Simulation summary

1. Zr2FeRh (P4/mmm): HSE calculated bandgap 0.00 eV
2. PdAu₂AgIn (P3m1): PET-OMat-S (machine-learned potential) frequency of the lowest Γ-point optical mode (negative values denote imaginary frequencies) 60.32 1/cm
3. Ti₃InN (Pmmm): GGA-PBEsol resistivity ρ at 300 K 59.7 μΩ cm
4. Au₂Cu₂SnSb (R3m): r2SCAN+SOC enthalpy of formation 0.07 eV atom⁻¹
5. TiPt₆Pd (P4/mmm), biaxially strained by +2% in the (001) plane, cell otherwise fixed: EAM (force field) strain-induced change in total energy 18.28 meV per atom, avg. in-plane stress (+ = tension) 8.938 GPa
6. NbIrCuAl (F-43m): HISS calculated lowest direct band-gap energy E_dir 1.736 eV, isotropic shear modulus μ (Hill approximation) 58.41 GPa, Young's modulus (Voigt–Reuss–Hill average) 161.4 GPa, stiffness matrix element C11 255.6 GPa, stiffness matrix element C12 211.7 GPa, stiffness matrix element C44 109.7 GPa
7. K₂GaYO₄ (P2/m): r²SCAN enthalpy of formation -2.36 eV atom⁻¹
8. CoNi₂Cu (P4/mmm), using the CoPt₂Cu cell parameters: HSE D(E) averaged from about 0.2 eV below to about 0.2 eV above EF 0.325 states/eV per atom, electron spin polarization in an energy window around EF -17.50 %, max. atomic spin moment ms 2.083 Bohr magnetons